Calculations on marcasite-type RuAs₂(110) surface (As-terminated, with As and 2 Ru beneath) with r²SCAN yield a surface formation energy of 1.6 J/m2.

With DD-RSH-CAM, we obtain for the Nb(Ti) defect in BaTi₄O₉ (space group Pmmn, No. 59) (crystallographic site 4e, x/a = 0.25, y/b = 0.54, z/c = 0.69) a spectral width of the emission at room temperature (h⁺ capture, initial q = 0) of 0.78 eV.

Calculations on RhSi₃P₃(100) surface (space group P2₁, No. 4) (terminated by a half-occupied layer of Si, with P, P, Si and Si beneath, from the bulk band edges) with r²SCAN yield an IP of 5.5 eV.

Calculations on the Al(Y) defect in cubic Y₂O₃ (space group Ia3̄, No. 206) (under growth conditions most conducive to the defect, on the 8a site at (0, 0, 0)) with r2SCAN with HSE06 band edges (remark: further charges may be stable) yield a formation energy in the +3 charge state with the Fermi level at the valence band maximum of 0.18 eV, a formation energy in the +2 charge state with the Fermi level at the valence band maximum of 0.65 eV, a formation energy in the +1 charge state with the Fermi level at the valence band maximum of 0.93 eV and a formation energy in the 0 charge state with the Fermi level at the valence band maximum of 2.01 eV.

With r2SCAN+rVV10 with HSE06 band edges, we obtain for the Cdᵢ defect in Cd₂ZnSe₃ (space group Imm2, No. 44) (remark: further charges may be stable) a double donor level (2+/+) above E_v of 1.64 eV, a double donor level (2+/+) below E_c of 0.07 eV, a donor level (+/0) above E_v of 1.69 eV and a donor level (+/0) below E_c of 0.02 eV.

Calculations on Si at infinite dilution in MnCo₂Ga₄ (space group P4/mmm, No. 123) with r²SCAN (remark: it replaces Ga) yield an E_sol at the solubility limit of 0.75 eV and a ΔV of -3.8 Å³ per solute atom.

Calculations on TlSrTeBr (space group R3m, No. 160) with r2SCAN+rVV10 yield a layer strain upon isolation from the bulk of -1.1 %, a bulk interlayer spacing of 7.97 Å and a shortest interlayer contact of 3.72 Å.

With r2SCAN+rVV10 with HSE06 band edges, we obtain for Li on Mg's site in Mg2TeSe (space group I-42d) a number of unpaired electrons in the +1 charge state of 0.00, a number of unpaired electrons in the 0 charge state of 1 and a number of unpaired electrons in the -1 charge state of 0.00.